First-principles data

- rhombohedral MgNiO3 (R-3): r2SCAN+U+rVV10, without spin-orbit coupling, over all directions mean electron effective mass 5.77 m_e
- cubic potassium auride (Fm-3m): r2SCAN+rVV10, without spin-orbit coupling, over all directions mean electron effective mass 0.32 m_e
- orthorhombic Be2Te3Zn (Cmc21): HSE06 with spin-orbit coupling where it matters, over all directions mean electron effective mass 0.46 m_e
- Ga7AsN8 (Cm), carriers: electrons: HSE06 with spin-orbit coupling where it matters, over all directions mean electron effective mass 0.57 m_e